| compound | space group | theory | result |
|---|---|---|---|
| Li2CaSnF8 | I-4 | r²SCAN | electron density of states mass 0.90 m_e; effective density of conduction states at 300 K 2.2e+19 per cm³; distance to the next conduction band 4.10 eV; hole mass 8.5 m_e; hole density of states mass 19 m_e; effective density of valence states at 300 K 2.1e+21 per cm³ |
| K2PmTbSe4 | P2/m | r2SCAN+rVV10 | electron density of states mass 1.0 m_e; effective density of conduction states at 300 K 2.6e+19 per cm³; distance to the next conduction band 0.02 eV; hole mass 0.72 m_e; hole density of states mass 1.4 m_e; effective density of valence states at 300 K 4e+19 per cm³ |
| Cs2LiGdBr6 | Fm-3m | r2SCAN+rVV10 | electron density of states mass 28 m_e; effective density of conduction states at 300 K 3.6e+21 per cm³; distance to the next conduction band of its spin 0.05 eV; distance to the conduction bottom of the other spin 0.90 eV; hole mass 1.7 m_e; hole density of states mass 6.1 m_e |
| BiTiSbO6 | P312 | r²SCAN | electron density of states mass 1.2 m_e; effective density of conduction states at 300 K 3.2e+19 per cm³; distance to the next conduction band 0.53 eV; hole mass 0.67 m_e; hole density of states mass 0.66 m_e; effective density of valence states at 300 K 1.3e+19 per cm³ |